{"compound": "Co4Ir5(110) surface", "space_group": "I4/mmm", "system": "11.0 Å film", "method": "DFT-HSE06", "remark": "not the ground state", "theoretical band gap [eV]": 0.00}
{"compound": "BaC2CaO6(010) surface", "space_group": "P21/m", "system": "7.8 Å film", "method": "HISS", "theoretical lowest direct band-gap energy E_dir [eV]": 6.332}